{"compound": "orthorhombic CrRuP", "space_group": "Pnma", "system": "at a pressure of 7.5 GPa", "method": "PBEsol", "largest local magnetic moment (spin contribution) [Bohr magnetons]": 2.177}
{"compound": "monoclinic Si₂H₂Cl₄", "space_group": "P2₁/c", "system": "+1% [001] uniaxial strain", "method": "r2SCAN+rVV10", "largest H–ligand distance in the first coordination shell [Å]": 1.475}
{"compound": "LuScMn4C4", "space_group": "F222", "system": "+1.2% biaxial strain in the (001) plane", "method": "HSE06", "V/N [Å³/atom]": 10.8}
{"compound": "MnBiO3", "space_group": "Pm-3m", "method": "r2SCAN+SOC", "DOS near EF (about ±0.2 eV) [states/eV per atom]": 0.254, "largest local magnetic moment (spin contribution) [Bohr magnetons]": 3.575, "largest single-atom μ_orb (magnitude) [Bohr magnetons]": 0.016, "measured": "MnBiO3 (monoclinic perovskite, C2): ordered moment 3.2 μB (for Mn, 20 K, neutron powder diffraction)"}